Computed values

[r²SCAN] TaNbN2 (Pmm2), C substituting for N (next to 4 Nb and 2 Ta), 25% C: density of states within about 0.4 eV of the Fermi energy = 0.327 states/eV per atom
[PBEsol] TaNbW2Mo2 (Amm2): ΔE_f = -0.08 eV/atom